{"formula": "Ti2Ru4Ni2Al3Si", "sg": "I4mm", "xc": "LDA", "remark": "doubtful: it includes the strain energy of another functional's geometry", "ΔE_mix vs. P4mm TiRu2NiAl2 and P4mm TiRu2NiSi2 [meV atom⁻¹]": -23.12}